Simulation summary

Bi$_{2}$MnSe$_{2}$Te$_{2}$ (R3m, #160), sheet, layer number N = 1; vdW-DF; largest spin moment on one atom: 4.482 μB
Mg2SiGeO6 (Cm); WC (remark: doubtful: it includes the strain energy of another functional's geometry); energy of mixing from MgSiO3 and MgGeO3 in the C2/m structure: 11.46 meV/atom
antifluorite lithium sulfide, (110) surface, slab thickness = 8.1 Å; hybrid DFT (HSE06); calculated band gap: 4.54 eV
LiSbSn$_{2}$O$_{6}$ (R3, #146), neutral Li-on-Sn antisite defect (LiSn) (site 1 of 2), supercell size: 30 atoms; DFT (r2SCAN) (remark: doubtful); net spin moment of the cell: 0.125 μB; largest spin moment on one atom: 0.036 μB
Sn$_{3}$S$_{2}$Se$_{4}$ (Cm, #8); SevenNet-l3i5+D3(BJ) (machine-learned potential); volume: 25.1 Å³ per atom
2H-niobium disulfide; r2SCAN+D3(BJ); volume: 19.6 Å³ per atom
ordered Si$_{0.5}$Ge$_{0.5}$ (P2$_{1}$, #4), neutral H interstitial (H$_{\mathrm{i}}$), supercell size: 32 atoms; DFT (PBE) (remark: doubtful); net spin moment of the cell: 0.106 μB; largest spin moment on one atom: 0.004 μB
VTiGeSi$_{3}$ (C2, #5); DFT (PBE); density of states within about 0.4 eV of the Fermi level: 0.367 states/eV per atom